Calculated properties

the gas-phase reaction Mo(cyclo[CH2CHCHCHCHCHCH])(CO)2 + Si(NH2)(OSiH3)3 → MoH(NHSi(OSiH3)3)(cyclo[CH2CHCHCHCHCHCH])(CO)2, second reactant: a molecular model of an amino group on oxide; surface modeled: silicon oxynitride | transition-state theory with Eckart tunneling on ωB97M-V//ωB97X-D3(BJ) (remark: not checked against measurements) | log10 of the reaction probability per collision (100 °C, high-pressure limit): -9.8 | log10 of the reaction probability per collision (200 °C, high-pressure limit): -9.5 | log10 of the reaction probability per collision (300 °C, high-pressure limit): -9.2 | log10 of the reaction probability per collision (400 °C, high-pressure limit): -9.0
a shorted capacitor of tetragonal (P4mm) BaTiO3 (001) between Al(001) electrodes, 16 cation planes thick, ending in TiO2 below and BaO above, fcc Al strained to fit the film, started as one domain, polarized toward the top interface, polarity named as it started | r²SCAN+rVV10 (remark: not checked against measurements; the film split into two opposed domains, so its polarization and field are only means; an electrode reconstructed; carriers spilled into the film in r2SCAN+rVV10, so barriers and fields reflect a pinned band edge, not the interface) | out-of-plane zero-field polarization of the structure in the film's middle: -0.5 μC/cm²